optB88-vdW predicts that an As₃B₂In₂Sb(010) slab (Cm, #8) (3.7-Å-thick slab) has a theoretical band-gap energy of 1.03 eV.